{"formula": "NpO2F2", "sg": "R-3m", "case": "sheet, 1 layer", "xc": "rev-vdW-DF2", "mean nearest-neighbour distance [Å]": 2.033, "vertical distance between the top and bottom atoms [Å]": 3.551, "unit-cell edge length a [Å]": 4.188}
{"formula": "Al2InMnS8Zn2", "sg": "#12", "xc": "DFT-r2SCAN", "D_calc [g/cm³]": 3.827, "mean nearest-neighbour distance [Å]": 2.378, "unit-cell edge length a [Å]": 12.52, "b-axis lattice constant [Å]": 7.140, "c-axis length [Å]": 7.172, "angle β between the conventional lattice vectors a and c [°]": 124.2}
{"formula": "LaSc6Y", "sg": "#187", "xc": "DFT (LDA)", "remark": "doubtful: it includes the strain energy of another functional's geometry", "ΔEf [eV atom⁻¹]": 0.1}
{"formula": "Au4Ti", "sg": "#12", "case": "point defect Ga_Au, 1 in 24", "xc": "vdW-DF3-opt1", "density of states within about 0.4 eV of the Fermi energy [states/eV per atom]": 0.762}
{"formula": "Ba2As", "sg": "I4/mmm", "case": "P substituting for As, 1 in 10", "xc": "DFT-PBEsol", "density of states within about 0.4 eV of the Fermi energy [states/eV per atom]": 0.639}
{"formula": "Al7As4P3", "sg": "#160", "case": "point defect Si_Al (site 2 of 7), 1 in 21", "xc": "DFT-r2SCAN", "ΔE_sub [eV]": 2.3}
{"formula": "HfPtGe", "sg": "Pnma", "case": "(001) surface, 7.6 Å film", "xc": "HISS+SOC", "surface energy σ [J m⁻²]": 2.3}
{"formula": "Ag2BaSn2", "sg": "#69", "xc": "DFT-HSE06", "density of states within about 0.4 eV of the Fermi energy [states/eV per atom]": 0.341}
{"formula": "CaTiO3", "sg": "R-3", "xc": "optB86b-vdW+U", "calculated widest band gap in the vicinity of the Fermi level [eV]": 4.109, "calculated energy separation between the highest filled and lowest empty states [eV]": 4.109, "experiment": "CaTiO3 (Pnma): band gap = 3.4 eV (n-type)"}
{"formula": "C3PZr4", "sg": "#166", "case": "neutral point defect V_Zr (3-fold site), 32-atom cell, from the pure elements", "xc": "DFT-r2SCAN", "defect formation energy [eV]": 6.8}
{"formula": "Cd2HgS2Se", "sg": "Imm2", "case": "P substituting for Se, 1 in 5", "xc": "DFT-r2SCAN", "ΔE_sub [eV]": 1.9}
{"formula": "In2Ga3AsSb4", "sg": "R3m", "case": "(11-20) surface, 6.6 Å film", "xc": "DFT (LDA)", "remark": "doubtful: it includes the strain energy of another functional's geometry", "surface energy σ [J m⁻²]": 0.6}
{"formula": "ζ-N3Ti4", "xc": "DFT-r2SCAN", "calculated energy gap [eV]": 0.0}
{"formula": "Al2NbNi", "sg": "#119", "case": "(100)-oriented surface, 7.5 Å film", "xc": "MS1", "work function φ [eV]": 4.0}
{"formula": "CdHg3Te4", "sg": "#115", "case": "point defect In_Hg (site 2 of 2), 1 in 12", "xc": "DFT-r2SCAN", "ΔE_sub [eV]": -0.1}
{"formula": "β-InSe", "case": "point defect Hg_In, 1 in 16", "xc": "rVV10", "remark": "doubtful: the moment doesn't fit the electron count, so bands are partly filled on this k-mesh", "M_tot per cell [Bohr magnetons]": 0.546, "max. atomic spin moment ms [Bohr magnetons]": 0.036}
{"formula": "AuBa2CuO4", "sg": "#123", "case": "neutral point defect Cu_i, 32-atom cell", "xc": "BLYP", "remark": "doubtful", "M_tot per cell [Bohr magnetons]": 0.001}
{"formula": "MoRu3Al2", "sg": "P4/mmm", "case": "Ni substituting for Al, 1 in 8", "xc": "DFT-HSE06", "density of states within about 0.4 eV of the Fermi energy [states/eV per atom]": 0.510}
{"formula": "La4Sn3", "sg": "I-43d", "xc": "HISS", "remark": "doubtful: the average over energy may be far from the value at the Fermi level itself, and can even change the other way", "density of states within about 0.4 eV of the Fermi energy [states/eV per atom]": 0.376}
{"formula": "Ga3InSe4", "sg": "#8", "case": "two-dimensional (2D) nanosheet, 1 layer", "xc": "HSE06+D3", "calculated energy gap [eV]": 2.6}
{"formula": "AlIn2Sc3", "sg": "#123", "case": "point defect Ge_In, 1 in 8", "xc": "DFT-PBEsol", "ΔE_sub [eV]": -0.2}
{"formula": "BS2Se3Y6", "sg": "#12", "case": "(010)-oriented surface, 11.7 Å film", "xc": "MVS", "density of states within about 0.2 eV of the Fermi energy [states/eV per atom]": 0.437}
{"formula": "BiLa2Mg2OSb", "sg": "#63", "xc": "DFT-r2SCAN", "D_calc [g/cm³]": 6.658, "mean nearest-neighbour distance [Å]": 2.619, "unit-cell edge length a [Å]": 6.413, "b-axis lattice constant [Å]": 16.32, "c-axis length [Å]": 6.414, "average nearest-neighbor distance around Sb (CN = 9) [Å]": 3.194}
{"formula": "AuRbS2", "sg": "#63", "xc": "DFT-r2SCAN", "V/N [Å^3/atom]": 35}
{"formula": "ZrCo2Al", "sg": "Pm-3m", "xc": "DFT-r2SCAN", "unit-cell edge length a [Å]": 6.073, "D_calc [g/cm³]": 7.000, "mean nearest-neighbour distance [Å]": 2.581, "average nearest-neighbor distance around Zr (CN = 8) [Å]": 2.680}
{"formula": "NbTa4", "sg": "#87", "case": "neutral point defect V_Nb, 25-atom cell, Nb-rich", "xc": "DFT-HSE06", "remark": "doubtful: it includes the strain energy of another functional's geometry", "defect formation energy [eV]": 3.0}
{"formula": "AgSrTe3V", "sg": "#11", "xc": "HISS", "remark": "doubtful: the run may have ended in a false, metastable or unconverged electronic or spin state", "calculated energy gap [eV]": 0.0}
{"formula": "ilmenite-type Cl3MnNa", "case": "(10-11)-oriented surface, 10.8 Å film", "xc": "DFT-HSE06", "ionization energy [eV]": 7.0}
{"formula": "Mo2V3W3", "sg": "#71", "case": "(010)-oriented surface, 6.5 Å film", "xc": "DFT-PBEsol", "surface energy σ [J m⁻²]": 3.4}
{"formula": "Bi2Sb2Te3", "sg": "#166", "case": "(11-20)-oriented surface, 10.9 Å film", "xc": "PBEsol+D3(BJ)", "remark": "doubtful: it includes the strain energy of another functional's geometry", "surface energy σ [J m⁻²]": 0.8}
{"formula": "AgBiCl6Fr2", "sg": "#225", "case": "neutral point defect V_Cl, 30-atom cell", "xc": "DFT-HSE06", "calculated energy separation between the highest filled and lowest empty states [eV]": 1.242, "M_tot per cell [Bohr magnetons]": 1, "max. atomic spin moment ms [Bohr magnetons]": 0.362}
{"formula": "MnO4Ti", "sg": "#13", "case": "neutral point defect Mn_Ti, 24-atom cell, from the pure elements", "xc": "DFT-HSE06", "remark": "not the ground state; doubtful: it includes the strain energy of another functional's geometry", "defect formation energy [eV]": 4.9}